When AlFe3Pt12 in P4/mmm (+1.5% biaxial strain in the (001) plane) is calculated with HSE06, the magnetization M is 0.42 μ_B/atom.
We ran MGGAC on BrFeTe in R3m (remark: not the ground state) and found that its magnetization M is 1.19 μ_B/atom.
We ran OFR2 on IrMn3RhSe8 in Cm (at 2 GPa) (remark: not the ground state) and found that its magnetization M is 0.81 μ_B/atom.
We ran r2SCAN+D3(BJ) on V2Sn3Te10 in C2/m and found that its magnetization M is 0.21 μ_B/atom.
We ran AM05 on Mn4PbSe2Te3 in I-4m2 and found that its magnetization M is 1.99 μ_B/atom.
When TiAu2 in I4/mmm (+1.5% biaxial strain in the (110) plane, other dimensions held) is calculated with SOGGA, the magnetization M is 0.10 μ_B/atom.
We ran PBEsol on Ni7Pt in P-6m2 (+1.5% uniaxial strain along [11-20]) and found that its magnetization M is 0.60 μ_B/atom.
We ran r2SCAN on CuNpOP in P4/nmm (+0.8% uniaxial strain along [001]) and found that its magnetization M is 0.76 μ_B/atom.
When AlCo2Cu2Ir in Imm2 (at 6 GPa) is calculated with PBEsol, the magnetization M is 0.42 μ_B/atom.
When CrGeO4 in P-42_1m is calculated with TPSS, the magnetization M is 0.33 μ_B/atom.
We ran SCAN on Co3FeMnNi3 in P4mm (+1.2% biaxial strain in the (001) plane) and found that its magnetization M is 1.68 μ_B/atom.
When As4MnRh3 in Pm is calculated with HSE06, the magnetization M is 0.48 μ_B/atom.